[r2SCAN+rVV10] bare wurtzite ZnO(10-10), ligand transfer O* + BF3 → O-BF2* + F*, which hands F to a top Zn atom (originally bonded to 3 O), 1.34 nm² cell (remark: not checked against measurements): energy of adsorption before the reaction step (negative if bound) = -1.90 eV, reaction energy ΔE_r from the isolated reactants to the product = -1.51 eV
[r2SCAN ΔSCF on r2SCAN+rVV10 geometries] Ru(0001)-(2×2) with 0.25 ML of O in hcp sites, O atom (bonded to H and C; donating an H bond to O) of intact adsorbed tBuCOOH, coverage 0.99 per nm² (remark: not checked against measurements): core-level O 1s binding-energy shift (relative to O bonded to H and C in gaseous tBuCOOH, after adding the adsorbate-free surface's work function) = -1.37 eV, initial-state part of the O 1s shift (relative to O bonded to H and C in gaseous tBuCOOH, after adding the adsorbate-free surface's work function) = 1.06 eV, final-state (screening) part of the O 1s shift (relative to O bonded to H and C in gaseous tBuCOOH, after adding the adsorbate-free surface's work function) = -2.43 eV
[HSE06 on r2SCAN geometries] amorphous InGaZnO_x (In/Ga/Zn molar ratio 1/3/2), Zn atom (neighbours O at 1.89, 1.94 and 1.99 Å; H at 1.68 Å; nearest metal Ga at 3.16 Å; 1.68 Å from the defect) at an O vacancy holding one H (charge 0; as H on metal; the missing O was bonded to 2 Ga and 1 Zn; nearest metals Ga at 1.6 Å, Ga at 1.9 Å, Zn at 2.2 Å, Ga at 3.2 Å and Ga at 3.3 Å) (remark: not checked against measurements; a learned potential made the glass; the isotropic part lacks core polarization; this form is never the stable one in HSE06): ⁶⁷Zn isotropic hyperfine parameter A_iso = 75.5 MHz, smallest-magnitude principal value of the ⁶⁷Zn hyperfine tensor = 68.9 MHz, ⁶⁷Zn hyperfine principal value (intermediate in magnitude) = 70.3 MHz, ⁶⁷Zn hyperfine principal value (largest in magnitude) = 87.2 MHz
[r2SCAN+rVV10] Mg-Si co-doped wurtzite GaN with 8.33% Mg and 8.33% Si on the cation sites, (0001) film at 0% biaxial strain, one quasi-random Ga40Mg4Si4N48 cell, single domain: clamped-ion piezoelectric coefficient e33 = -0.79 C m⁻², e33^int = 1.60 C m⁻², C33 at fixed internal atomic coordinates = 462 GPa
[r2SCAN] low-density amorphous InGaZnO4 (5.24 g/cm³), O atom (bonded to 1 In, 1 Ga and 1 Zn; 3.22 Å from the defect) at interstitial H (charge -1; as H on metal; nearest metals In at 1.8 Å, In at 2.8 Å, Ga at 3.0 Å, Zn at 3.2 Å and In at 3.3 Å) (remark: not checked against measurements; a learned potential made the glass; usually not the lowest form at this charge; includes a lasting rearrangement of the glass; without the cell's charged background, about 0.2 eV higher per unit of positive charge; with the core hole its sign may differ): initial-state ΔBE(O 1s) vs. the O mean in the defect-free film = -0.10 eV, initial-state oxygen 1s core-electron binding energy minus that of the same atom without the defect = 0.24 eV
[transition-state theory on r2SCAN-D4//PBE0-D3(BJ) with Lindemann falloff] gas-phase reaction AlH2(CH3) → AlH + CH4 (remark: the same calculation in ωB97M-V missed its lab check on main-group rates): log10(k/s⁻¹) at 300 °C and 100 Pa N2 = -13.0
[LAK on r2SCAN geometries] amorphous In-Ga oxide (In:Ga = 1:1), Ga atom (with a share of the trapped electrons; neighbours O at 1.86, 1.87 and 1.94 Å; nearest metal In at 2.53 Å; 2.6 Å from the defect) at interstitial H (charge -1; as a hydroxyl; nearest metals Ga at 2.6 Å, In at 2.6 Å, In at 2.6 Å, In at 2.7 Å and In at 3.2 Å) (remark: such values missed their lab check; a learned potential made the glass; it may ionize in a larger cell; metals trap two of the electrons, and in HSE06 such forms are almost never as stable as charge +1): gallium-71 quadrupolar coupling C_Q = 21.6 MHz, asymmetry η_Q of the quadrupole coupling tensor = 0.67
[PBEsol + Boltzmann transport with a constant mean free path] Bi2Ni3Se2 (C2/m, monoclinic), r2SCAN structure, axes c < b < a (remark: the same calculation in r2SCAN missed its lab check): direction-averaged initial slope dρ_H/dB of the ordinary Hall resistivity at 295 K (negative if electron-like) = 0.286 ×10⁻¹⁰ m³/C